Simulation summary

| crystal | space group | theory | remark | result | expt. |
|---|---|---|---|---|---|
| SnAs₂O₇ | C2 | r2SCAN, quasi-harmonic to first order | - | average linear CTE at room temperature (r2SCAN) 3.2 ×10⁻⁶ K⁻¹; mean linear CTE (300–1000 K, r2SCAN) 4.5 ×10⁻⁶ K⁻¹; average Grüneisen parameter at room temperature (r2SCAN) 0.38; thermal pressure coefficient αK_T at room temperature calculated with r²SCAN 0.84 MPa/K | - |
| Mn3CdN | Pm-3m | DFT (r2SCAN) | the magnetic order is undecided | magnetic moment per atom 2.09 Bohr magnetons per atom | - |
| Rb2MnBr5 | P4/mmm | r2SCAN+U+rVV10 | the magnetic order is undecided | maximum magnetic moment on an individual atom 4.10 μB; saturation magnetisation μ_0M_s 0.17 T; absolute DOS spin polarization at EF 100 %; FM stabilisation energy against the most favourable competing order 3 meV per magnetic atom | - |
| BaThAt₆ | P3̄1c | DFT (r2SCAN) | - | cell volume per atom 57.6 Å3/atom | - |
| SrPtP | P6₃/mmc | DFT (r2SCAN) | - | elastic shear modulus 41 GPa; tensile modulus 107 GPa | - |
| α-NaMnO2 | C2/m | r2SCAN+U+rVV10 | - | calculated minimum direct energy gap 2.19 eV | - |
| Ag₂MnO₂ | R3̄m | DFT (r2SCAN) | - | magnetic moment per atom 0.00 Bohr magnetons per atom | - |
| K₅Ag₂Se₂Cl₃ | R3̄m | hybrid DFT (HSE06) | - | calculated minimum direct energy gap 1.58 eV | - |
| CuAlSiSe₄ | I4̄ | hybrid DFT (HSE06) | - | cell volume per atom 22.9 Å3/atom | - |
| Mn₂NiCuAs₂ | P4̄m2 | DFT (r2SCAN) | - | maximum magnetic moment on an individual atom 3.97 μB; saturation magnetisation μ_0M_s 1.12 T; absolute DOS spin polarization at EF 100 %; FM stabilisation energy against the most favourable competing order 109.8 meV per magnetic atom | - |
| foordite tin niobate | - | DFT (r2SCAN) | - | calculated minimum direct energy gap 2.04 eV | - |
| Li₄FeN₂ (lithium nitridoferrate(II)) | Immm | DFT (r2SCAN) | - | density 2.14 g/cc; energy above the convex hull of competing phases 131 meV/atom; E_coh 3.30 eV/atom; N(EF) 0.33 per eV per atom | - |
| Rb₃MoCl₆ | R3̄ | r2SCAN+U | - | maximum magnetic moment on an individual atom 2.17 μB; saturation magnetisation μ_0M_s 0.11 T; FM stabilisation energy against the most favourable competing order 0.0 meV per magnetic atom | - |
| BaBiTaO₆ | P6̄c2 | DFT (r2SCAN) | - | E_form -2.34 eV/atom | - |
| RbBaCrO₄ | Ama2 | r2SCAN+U | - | maximum magnetic moment on an individual atom 0.78 μB; saturation magnetisation μ_0M_s 0.09 T; FM stabilisation energy against the most favourable competing order 1 meV per magnetic atom | - |
| As₂O₃ (arsenic trioxide) | Fmm2 | r2SCAN+D4 | - | density 3.49 g/cc | As2O3 (amorphous): density 3.74 g/cm³ (298 K) |
| Na3Fe2O3N | P21 | DFT (r2SCAN) | - | magnetic moment per atom 0.00 Bohr magnetons per atom | - |
| KNiO₂ | Cmcm | a learned potential, on a structure that the potential relaxed and DFT didn't | - | MLIP-relaxed volume (no DFT relaxation) 16.87 Å3/atom; ΔEf with both energy and relaxation from an ML potential instead of DFT -1.314 eV/atom; energy relative to competing phases from a machine-learning potential, on a geometry optimized with the potential but not with DFT 16 meV/atom | - |
| Cu₂ThSe₃ | Cmc2₁ | r2SCAN+rVV10 | - | E_form -1.07 eV/atom | - |
| KCo2O3 | Cm | r2SCAN+U+rVV10 | - | magnetic moment per atom 0.00 Bohr magnetons per atom | - |
| Ce₄Ni₁₅Al₅ | Amm2 | DFT (r2SCAN) | - | cell volume per atom 14.3 Å3/atom | - |
| PuRu₂Si₂ | I4/mmm | DFT (PBE) | - | density 9.87 g/cc; energy above the convex hull of competing phases -92 meV/atom; E_coh 5.90 eV/atom; N(EF) 1.71 per eV per atom | - |
| KLuS₂ (potassium lutetium sulfide) | R3̄m | hybrid DFT (HSE06) | - | E_form -2.04 eV/atom | - |
| Sc₆Ni₁₆Ge₇ | Fm3̄m | DFT (r2SCAN) | - | density 7.40 g/cc; energy above the convex hull of competing phases -24 meV/atom; E_coh 4.94 eV/atom; N(EF) 0.66 per eV per atom | - |